hydroxylated α-Al2O3(0001) (15.3 bridging OH/nm²), band of the bend of OH bonded to two Al and Hf (mixed with the bend of OH bonded to two Al; the highest in wavenumber of 3 such; one mode per cell) at the reacting site after the step O-H* + O-HfCl3* → (O)2HfCl2* + HCl (earlier: HfCl4 binds at O-H and loses Cl as HCl), computational cell 1.4 nm² in area | rev-vdW-DF2 (remark: such values missed their lab check in r2SCAN+rVV10; the product may have lower forms) | ν̃_harm 892 cm⁻¹
beta-Si3N4 in P63/m, C on Si's site next to a vacancy of Si, charge -4, C1 symmetry, local vibrational mode: the highest of 2 found about its light atoms, mainly a stretch of N-C | PBEsol at r2SCAN's lattice (remark: the structure may be metastable in r2SCAN; further local modes may be missing) | ν_harm 1677 cm⁻¹
monoclinic HfO2, defect pair of an Al atom occupying a Hf lattice site and an interstitial H atom, charge 0, C1 symmetry, local vibrational mode: the 2nd highest of 2, a bend or wag of H across its bond to O | HSE06 at r2SCAN's lattice | ν_harm 977 cm⁻¹
Si, defect pair of B at a substitutional site and N at a substitutional site, charge 0, C3v symmetry, local vibrational mode: the 2nd highest of 2, 2-fold degenerate | PBEsol at r2SCAN's lattice | harmonic wavenumber for a supercell of 64 lattice sites with single-k-point sampling 660 cm⁻¹
(101) surface of α-cristobalite SiO2 with 4.9 Q³ silanols/nm², band of the O-H stretch of weakly hydrogen-bonded OH bonded to Si (2 modes per cell) at the reacting site before the step O-H* + HfBr4 → O-HfBr3* + HBr, computational cell 1.6 nm² in area | r2SCAN+rVV10 (remark: such values missed their lab check in r2SCAN+rVV10) | intensity-weighted mean harmonic frequency 3696 cm⁻¹ | harmonic band position after H → D exchange 2692 cm⁻¹
GaAs(110) with 1 ML OH atop surface Ga and 1 ML H atop surface As (one per site), band of the bend of OH bonded to Ga (6 modes per cell), computational cell 1.4 nm² in area | PBEsol | intensity-weighted mean harmonic frequency 846 cm⁻¹
diamond(100)-(2×1), with one H on each dimer atom, band of the bend of CH bonded to three C (the lower in wavenumber of 2 such; 8 modes per cell), computational cell 1.0 nm² in area | rev-vdW-DF2 (remark: less sure, as it couples to atoms that were held) | intensity-weighted mean harmonic frequency 1118 cm⁻¹
gaseous MnF2, name: manganese difluoride | ωB97X-D3(BJ) | harmonic normal-mode frequency no. 1 of 4 counted from the lowest 126 cm⁻¹ | harmonic normal-mode frequency no. 2 of 4 counted from the lowest 127 cm⁻¹ | harmonic normal-mode frequency no. 3 of 4 counted from the lowest 576 cm⁻¹ | harmonic normal-mode frequency no. 4 of 4 counted from the lowest 722 cm⁻¹
GaN (gallium nitride), defect pair of the N vacancy and an interstitial H atom, charge 0, Cs symmetry, local vibrational mode: the 2nd highest of 3, a bend or wag of H across its bonds to Ga and Ga | PBEsol at r2SCAN's lattice | ν_harm 798 cm⁻¹
bixbyite In2O3 in Ia-3, interstitial N, charge 0, C1 symmetry, local vibrational mode: the 3rd highest of 3, in a phonon gap | HSE06 at r2SCAN's lattice (remark: its lab check passed, but had no case like this) | ν_harm 274 cm⁻¹
gaseous AsOF2⁻, singlet, anion of: difluorooxoarsenic | ωB97X-D3(BJ) | harmonic normal-mode frequency no. 1 of 6 counted from the lowest 238 cm⁻¹ | harmonic normal-mode frequency no. 2 of 6 counted from the lowest 271 cm⁻¹ | harmonic normal-mode frequency no. 3 of 6 counted from the lowest 341 cm⁻¹ | harmonic normal-mode frequency no. 4 of 6 counted from the lowest 522 cm⁻¹ | harmonic normal-mode frequency no. 5 of 6 counted from the lowest 563 cm⁻¹ | harmonic normal-mode frequency no. 6 of 6 counted from the lowest 979 cm⁻¹
gaseous AsFBr2⁻, doublet, anion of: dibromofluoroarsine | ωB97X-D3(BJ) | harmonic normal-mode frequency no. 1 of 6 counted from the lowest 33 cm⁻¹ | harmonic normal-mode frequency no. 2 of 6 counted from the lowest 80 cm⁻¹ | harmonic normal-mode frequency no. 3 of 6 counted from the lowest 155 cm⁻¹ | harmonic normal-mode frequency no. 4 of 6 counted from the lowest 156 cm⁻¹ | harmonic normal-mode frequency no. 5 of 6 counted from the lowest 239 cm⁻¹ | harmonic normal-mode frequency no. 6 of 6 counted from the lowest 660 cm⁻¹
beta-Ga2O3 in C2/m, Si on Ga's site next to interstitial H, charge 0, at a 4-fold site of Ga, C1 symmetry, local vibrational mode: the 2nd highest of 5 | PBEsol at r2SCAN's lattice | ν_harm 1542 cm⁻¹
zinc-blende SiGe in F-43m, interstitial H, an ordered alloy, charge +1, C3v symmetry, local vibrational mode: the highest of 3, an asymmetric Si-H-Ge stretch | PBEsol at r2SCAN's lattice (remark: rough, as the stretch pulls hard on its neighbours) | harmonic wavenumber for a supercell of 64 lattice sites with single-k-point sampling 1947 cm⁻¹
AlN(10-10) with 1 ML NH2 atop surface Al and 1 ML H atop surface N (one per site), gain peak (mostly the antisymmetric C-H stretch of CH3 bonded to N; the higher in wavenumber of 2 such) in the infrared difference spectrum (after less before, reacting groups only, field normal to the surface, 20 cm-1 line width) of the step N-H* + Hf(NMe2)4 → N-Hf(NMe2)3* + HNMe2, computational cell 0.9 nm² in area | r2SCAN+rVV10 (remark: noisy force constants; the product may have lower forms) | ν̃_harm 3015 cm⁻¹
HfZrO4 (hafnium zirconium oxide) in Pc, defect pair of a C atom occupying an O lattice site and an interstitial H atom, polar orthorhombic phase, Hf and Zr in alternate (001) planes, charge +3, at a 3-fold site of O, C1 symmetry, local vibrational mode: the 3rd highest of 5, a bend or wag of H across its bond to C | PBEsol at r2SCAN's lattice (remark: the structure may be metastable in r2SCAN) | ν_harm 1134 cm⁻¹
Ge, interstitial C atom, at the measured lattice, charge +1, C2v symmetry, local vibrational mode: the 2nd highest of 2 | PBEsol | harmonic wavenumber for a supercell of 64 lattice sites with single-k-point sampling 757 cm⁻¹
wurtzite ZnO in P63mc, Na on Zn's site next to interstitial H, charge 0, Cs symmetry, local vibrational mode: the 3rd highest of 4, a bend or wag of H across its bond to O | r2SCAN | ν_harm 840 cm⁻¹ | wavenumber ν̃ in the harmonic approximation for ²H on the defect's H site 621 cm⁻¹
otherwise H-covered 3C-SiC(001)-2×1, band of the bend of SiH bonded to two C and Si (the higher in wavenumber of 2 such; one mode per cell) at the reacting site after the step C2H2(g) → C2H2* (at the two atoms of one dimer (bare Si and bare Si)), computational cell 1.5 nm² in area | rev-vdW-DF2 (remark: the product may have lower forms; less sure, as it couples to atoms that were held) | ν̃_harm 728 cm⁻¹
gaseous VO2F⁻, doublet, anion of: fluorodioxovanadium | ωB97X-D3(BJ) | harmonic normal-mode frequency no. 1 of 6 counted from the lowest 120 cm⁻¹ | harmonic normal-mode frequency no. 2 of 6 counted from the lowest 228 cm⁻¹ | harmonic normal-mode frequency no. 3 of 6 counted from the lowest 322 cm⁻¹ | harmonic normal-mode frequency no. 4 of 6 counted from the lowest 603 cm⁻¹ | harmonic normal-mode frequency no. 5 of 6 counted from the lowest 980 cm⁻¹ | harmonic normal-mode frequency no. 6 of 6 counted from the lowest 1004 cm⁻¹